First-principles data

formula & space group & functional & result \\
\hline
K$_2$UOS$_3$ & #71 & r²SCAN+rVV10 & number of electrons in occupied 2p states per O atom 4.4; VBM-referenced center of mass of the occupied O 2p partial DOS -3.94 eV; number of electrons in occupied 3p states per S atom 4.6; VBM-referenced center of mass of the occupied S 3p partial DOS -1.39 eV \\
Co$_3$Ni$_7$ & #38 & r²SCAN & number of electrons in occupied 3d states per Co atom 7.7; cobalt 3d band centre (filled states only, Fermi level at zero) -3.08 eV; number of electrons in occupied 3d states per Ni atom 8.8; nickel 3d band centre (filled states only, Fermi level at zero) -2.43 eV \\
Rb$_3$PuF$_7$ & #8 & r²SCAN+U & number of electrons in occupied 4p states per Rb atom 6.0; VBM-referenced center of mass of the occupied Rb 4p partial DOS -8.02 eV; number of electrons in occupied 6d states per Pu atom 1.1; VBM-referenced center of mass of the occupied Pu 6d partial DOS -3.11 eV; number of electrons in occupied 5f states per Pu atom 4.6; VBM-referenced center of mass of the occupied Pu 5f partial DOS -0.86 eV \\
TlCd$_3$(CO$_3$)$_4$ & #155 & r²SCAN & number of electrons in occupied 2p states per C atom 1.4; VBM-referenced center of mass of the occupied C 2p partial DOS -7.00 eV; number of electrons in occupied 2p states per O atom 4.8; VBM-referenced center of mass of the occupied O 2p partial DOS -4.29 eV \\